InGaTe₂ [P-6m2] was studied in PBE+D3(BJ), where its elastic constant C33 equals 33.93 GPa and its elastic constant C44 equals 12.41 GPa.